DFT results

With ωB97M-V//ωB97X-D3(BJ), we obtain for gaseous CF3CF2CFCF2CF3 (remark: not checked against measurements) an adiabatic ionization potential with rearrangement of the cation of 9.25 eV. With r²SCAN-D4//ωB97X-D3(BJ), we obtain for gaseous PH3 (name: phosphine) (remark: not checked against measurements) an adiabatic ionisation potential (AIP) of 9.68 eV. Calculations on gaseous GaHI2 (name: hydridodiiodogallium) with PBE0-D3(BJ)//ωB97X-D3(BJ) (remark: not checked against measurements) yield an adiabatic ionisation potential (AIP) of 9.13 eV and an EA_adiab of 1.61 eV. With B2GP-PLYP-D3(BJ)//ωB97X-D3(BJ), we obtain for gaseous CF3CHF (name: 1,2,2,2-tetrafluoroethyl radical) an adiabatic ionisation potential (AIP) of 9.65 eV and an EA_adiab of 1.40 eV. With r²SCAN-D4//ωB97X-D3(BJ), we obtain for gaseous Cu(acac)(OH2) (name: (acetylacetonato)(aqua)copper) (remark: not checked against measurements; the double hybrid and the other functionals disagree; a structure keeps a stray imaginary mode) an adiabatic ionisation potential (AIP) of 6.36 eV. With CCSD(T)//ωB97X-D3(BJ), we obtain for gaseous Si(GeH3)Cl3 (name: trichloro(germyl)silane) (remark: not checked against measurements) an adiabatic ionisation potential (AIP) of 9.66 eV, an EA_adiab of 0.55 eV and a vertical photodetachment energy of the anion of 2.73 eV. Calculations on gaseous Rh(OH)2 (name: dihydroxorhodium) with B2GP-PLYP-D3(BJ)//ωB97X-D3(BJ) (remark: not checked against measurements; a ground state's spin is unsure) yield an adiabatic ionisation potential (AIP) of 9.01 eV. Calculations on gaseous ReO2(NMe2) (name: (dimethylamido)dioxorhenium) with B2GP-PLYP-D3(BJ)//ωB97X-D3(BJ) (remark: not checked against measurements) yield an adiabatic ionisation potential (AIP) of 8.34 eV, a VEA of 0.39 eV, an EA_adiab of 1.13 eV and a vertical photodetachment energy of the anion of 2.30 eV. Calculations on gaseous SbH(OEt) (name: ethoxohydridoantimony) with ωB97M-V//ωB97X-D3(BJ) (remark: not checked against measurements) yield an adiabatic ionisation potential (AIP) of 7.61 eV. Calculations on gaseous Rh(CO)(NO) (name: carbonyl(nitrosyl)rhodium) with ωB97M-V//ωB97X-D3(BJ) (remark: not checked against measurements; unsure, as CCSD(T) disagrees; the double hybrid and the other functionals disagree) yield an adiabatic ionisation potential (AIP) of 8.10 eV. Calculations on gaseous PtF3 (name: platinum trifluoride) with CCSD(T)//ωB97X-D3(BJ) (remark: not checked against measurements; a ground state's spin is unsure) yield an adiabatic ionisation potential (AIP) of 11.69 eV. Calculations on gaseous AsEt (name: ethylarsenic) with PBE0-D3(BJ)//ωB97X-D3(BJ) yield an adiabatic ionisation potential (AIP) of 8.44 eV.